DFT results

PBE0-D3(BJ)//ωB97X-D3(BJ) predicts that the gas-phase dissociative electron attachment e⁻ + RhCp(CO)(SMe2) → Rh(CO)(SMe2)⁻ + Cp (remark: not checked against measurements) has a thermodynamic threshold (T = 0 K) of 2.40 eV.
DD-RSH-CAM predicts that a potassium interstitial defect in corundum-type gallium sesquioxide has a shortest K–O bond length, q = +1 of 2.24 angstrom.
LAK on r²SCAN geometries gives a Ga atom (neighbours O at 1.83, 1.91, 1.99, 2.03 and 2.20 Å; nearest metal Zn at 2.98 Å; 2.49 Å from the defect) at an O vacancy (charge +2; the missing O was bonded to 1 In, 1 Ga and 2 Zn; nearest metals Zn at 1.7 Å, In at 2.3 Å, Ga at 2.5 Å, Zn at 3.1 Å and Zn at 3.3 Å) in amorphous In-Ga-Zn oxide (In:Ga:Zn = 1:1:2) (remark: such values missed their lab check; a learned potential made the glass; includes a lasting rearrangement of the glass) a ⁷¹Ga quadrupole coupling C_Q (eQV_zz/h) of -27.2 MHz and an EFG tensor asymmetry of 0.35.
r²SCAN+rVV10 predicts that a pseudomorphic Pb overlayer on Mg(0001) (2 ML thick) has a vacuum level relative to the Fermi level of 3.99 eV, a closest film–substrate contact to Mg, first film layer of 3.22 angstrom and a size of the outermost atomic layer's Hirshfeld spin moment, per atom of 0.00 μ_B.
HSE06 on r²SCAN geometries predicts that a Zn atom (bonded to 4 O at 1.89 to 2.16 Å) in amorphous oxide with a metal composition of In:Ga:Zn = 3:1:2 (undefected host, quenched structure no. 7) (remark: such values missed their lab check; a learned potential made the glass; the sign means little, as η is near 1) has a ⁶⁷Zn quadrupolar coupling constant C_Q of -30.7 MHz.
LAK on r²SCAN geometries predicts that an O atom (neighbours Ga at 1.84 Å (which has 4 O), Ga at 1.89 Å (3 O), Ga at 2.13 Å (4 O); 2.36 Å from the defect) at an O vacancy holding one H (charge 0; as H on metal; the missing O was bonded to 3 Ga; nearest metals Ga at 1.6 Å, Ga at 1.9 Å, Ga at 2.3 Å, Ga at 3.4 Å and Ga at 3.6 Å) in amorphous In-Ga-O with In:Ga = 1:5 (remark: a learned potential made the glass; this form is never the stable one in HSE06) has an atomic s spin population ρs in the PAW sphere of 0.005 electrons and an α minus β p-electron population in the atom's PAW sphere of 0.061 electrons.
r²SCAN+rVV10//rev-vdW-DF2 predicts that the reaction CH2CHNCH2* → CH2CNCH2* + H* on Si-terminated NiSi2(111) (remark: the same calculation in rev-vdW-DF2 missed its lab check) has an activation barrier relative to the adsorbed reactant of 1.43 eV and a saddle-point energy with respect to the gaseous reactant of -0.83 eV.
ωB97M-V//ωB97X-D3(BJ) predicts that the gas-phase dissociation Ta(CH2Ph)Cl4⁻ → Ta(CH2Ph)Cl3⁻ + Cl (remark: not checked against measurements) has a dissociation energy at 0 K of 4.21 eV.
r²SCAN+rVV10 gives the reaction Hf(NEtMe)4 → Hf(NEtMe)3* + NEtMe* (dissociative adsorption) on adsorbate-free (101̄0) surface of wurtzite-type ZnO (1.34 nm² slab cell) a ZPE(adsorbed state before reaction) − ZPE(separated reactants) of 0.01 eV.
r²SCAN+rVV10 with HSE06 band edges predicts that a chromium dopant on an aluminum site in In₃AlAs₄ in P4̄3m (atomically ordered alloy, growth limit most favourable to defect formation, chromium and aluminum chemical potentials of -0.08 and -0.49 eV, respectively, measured from the elements) (remark: not checked against measurements) has a formation energy at the VBM for charge state +1 of 0.97 eV, a formation energy at the VBM for charge state 0 of 1.39 eV, a formation energy at the VBM for charge state -1 of 2.28 eV, a formation energy at the VBM for charge state -2 of 3.76 eV and a formation energy (EF = Eg/2) of 1.39 eV.
transition-state theory on r²SCAN+rVV10 gives (1-ethyl-1,4-cyclohexadiene)(ethylbenzene)ruthenium adsorbed on NH₂/NH-terminated amorphous Si₃N₄ (4.3 NH₂/nm², 4.3 NH/nm²) (lateral cell area: 1.16 nm²) (remark: not checked against measurements; crowded by its periodic images; one patch of a glass that a learned potential made; the slab has a lower form) an Arrhenius activation energy for molecular desorption (250 °C) of 0.90 eV, a log10 of the pre-exponential factor for molecular desorption in s⁻¹ at 250 °C of 18.2, a decadic logarithm of the molecular desorption rate constant in s⁻¹ at 150 °C of 7.4, a decadic logarithm of the molecular desorption rate constant in s⁻¹ at 250 °C of 9.5, a decadic logarithm of the molecular desorption rate constant in s⁻¹ at 350 °C of 10.8 and a decadic logarithm of the molecular desorption rate constant in s⁻¹ at 450 °C of 11.8.
r²SCAN+rVV10 on rev-vdW-DF2 geometries gives one tantalum atom on free-standing monolayer 1H-TaS₂ with oxygen in place of one sulfur of the upper face (remark: not checked against measurements; noisy, as this method makes the sheet falsely magnetic) an energy barrier for penetration through the sheet from above, measured from the landing site of 2.58 eV and an out-of-plane diffusion barrier across the sheet from the bottom side, from the landing site of 2.92 eV.